Computed values

ZnTe (space group F-43m), +1.5% biaxial strain in the (111) plane / PET-OMAD-S (machine-learned potential) / energy relative to the unstrained cell: 3.901 meV/atom / mean in-plane stress, positive in tension: 1.452 GPa
ordered Mg₀.₈Zn₀.₂O (space group #139), ε_biax = +2.4% in the (001) plane / PBEsol / energy relative to the unstrained cell: 9.319 meV/atom / mean in-plane stress, positive in tension: 6.492 GPa
wolframite-type GaTaO4 (space group P2/c), -0.5% uniaxial strain along [100] / MACE-MPA-0 (machine-learned potential) / energy relative to the unstrained cell: 0.171 meV/atom / uniaxial stress, positive in tension: -0.998 GPa
Sb₂SSeTe (space group #11), (010)-plane biaxial strain: +3%, cell clamped out of plane / rVV10 / energy relative to the unstrained cell: 8.501 meV/atom / mean in-plane stress, positive in tension: 1.290 GPa
silica (SiO₂) (space group #20), shear strain of +3.6% between the [100] and [010] directions / MACE-MPA-0 (machine-learned potential) / energy relative to the unstrained cell: 1.379 meV/atom / shear stress: 0.783 GPa
Mg₄Hg₂SeTe₅ (space group #156), -0.8% strain applied along the [112̄0] axis / r2SCAN / energy relative to the unstrained cell: 0.246 meV/atom / uniaxial stress, positive in tension: -0.294 GPa
In7PAs6 (space group R3m), +2% uniaxial strain along [11-20] / r2SCAN / energy relative to the unstrained cell: 2.695 meV/atom / uniaxial stress, positive in tension: 1.523 GPa
sodium yttrium oxide (NaYO₂) (space group #194), +2% strain applied along the [112̄0] axis / r²SCAN+SOC / energy relative to the unstrained cell: 3.517 meV/atom / uniaxial stress, positive in tension: 3.982 GPa
PbSnIn₂ (space group #119), -1% strain applied along the [010] axis / PET-OMAD-S (machine-learned potential) (remark: doubtful: it relaxed to a cell whose proportions differ from the given one's by over 8%) / energy relative to the unstrained cell: 0.178 meV/atom / uniaxial stress, positive in tension: -0.220 GPa
Hg₃MgS₂Te₂ (space group #6), ε_biax = +0.8% in the (001) plane / SevenNet-l3i5 (machine-learned potential) / energy relative to the unstrained cell: 0.663 meV/atom / mean in-plane stress, positive in tension: 0.430 GPa
L12 titanium trialuminide (space group #221), shear strain of +3% between the [110] and [001] directions / PET-MAD-S 1.6 (machine-learned potential) / energy relative to the unstrained cell: 3.294 meV/atom / shear stress: 2.248 GPa
In₃MgBa (space group #119), ε_biax = -1% in the (001) plane / SevenNet-0 (machine-learned potential) / energy relative to the unstrained cell: 0.654 meV/atom / mean in-plane stress, positive in tension: -0.341 GPa